When the band of the O-H stretch of hydrogen-bonded OH bonded to three Al (3 modes per cell) at the reacting site before the step O-H* + SiMe3(NMe2) → O-SiMe3* + HNMe2 on (1$\bar{1}$02)-oriented α-Al$_2$O$_3$ with a hydroxylated surface (4.1 terminal and 4.1 bridging OH sites/nm²) (supercell cross-section 1.2 nm²) is calculated with r2SCAN+rVV10 (remark: such values missed their lab check in r2SCAN+rVV10; rough for a hydrogen-bonded group), the anharmonicity-corrected wavenumber (Morse model) is 2521 cm⁻¹.